Task: estimate the PBEsol result for YOBr in P4/nmm (cell parameters taken from LaOBr).
Answer: lowest ω_opt(Γ) (< 0 if imaginary) 30.57 cm^-1, ε∞ (isotropic average) 4.588, long-wavelength refractive index n∞ averaged over polarisation directions 2.142 and birefringence (ne − no) -0.106

Task: estimate the PBEsol result for TaW5Nb2 in I4/mmm.
Answer: ρ(300 K) 3.7 micro-ohm cm

Task: estimate the r2SCAN result for Cs3KAg2P2 in Pm (remark: doubtful).
Answer: static dielectric constant 12.0

Q: What does HSE06 give for TaZnGaMg in I-4m2 (cell parameters taken from TaZnGaAl) (remark: without LO-TO splitting)?
A: The highest phonon wavenumber at q = 0 (without LO–TO splitting) is 401 cm^-1.